orthorhombic AlTaZr in Imma, orthorhombic by PET-OMAD-S (machine-learned potential) (remark: without LO-TO splitting) => highest Γ-point phonon frequency 430 1/cm
ZrSiC2 in P63mc by DFT (r2SCAN) (remark: without LO-TO splitting) => highest Γ-point phonon frequency 844 1/cm
monoclinic SnAg4In in C2/m, monoclinic by PET-OMat-S (machine-learned potential) (remark: without LO-TO splitting) => highest Γ-point phonon frequency 138 1/cm
rhombohedral ordered Zr0.75Ti0.25S2 in R-3m, rhombohedral, under 4 GPa pressure by r2SCAN+D3(BJ) (remark: without LO-TO splitting) => highest Γ-point phonon frequency 359 1/cm